Calculated properties

1. bare TiN(100), ordered monolayer of the thiol C11H24S (R-SH → RS* + ½ H2, R = undecyl): rev-vdW-DF2 (remark: not checked against measurements; a small difference, which magnifies errors) reaction energy per additional molecule as coverage goes from 3.20 to 3.74 nm⁻² (negative if favourable) -1.8 eV, reaction energy per additional molecule as coverage goes from 3.74 to 4.48 nm⁻² (negative if favourable) -2.4 eV
2. SiO2 (amorphous, dried, strained and exposed Si, free OH: 1.4/nm²), Cl atom (bonded to B; one of 3 alike) of intact adsorbed BCl3, at a coverage of 0.69/nm²: PBEsol ΔSCF on r²SCAN+rVV10 geometries (remark: not checked against measurements; one small patch, and a learned potential made the glass; the surface is metastable, as it has a lower form; at best metastable, as a reacted form is lower) Cl 2p3/2 core-level shift with respect to B-bound Cl in gaseous BCl3 -2.13 eV
3. H–O bond scission of OH* to H* + O* over the Si termination of tetragonal MoSi2(112): r²SCAN+rVV10//rev-vdW-DF2 (remark: not checked against measurements) reaction energy for separately adsorbed reactants and products -0.05 eV
4. free-standing HfO2 slab (parent phase: polar orthorhombic Pca21, orientation: (001), cation layers: 6), [001] polar axis, fluorine replacing oxygen 2 for 1, 1 O replaced per 26 Å² on each face, face polarity from the unrelaxed cut: one-shot HSE06 on r²SCAN+rVV10 orbitals and geometries (remark: not checked against measurements) total energy of the corresponding bulk phase relative to the bulk m-phase (P21/c) 71.9 meV per cation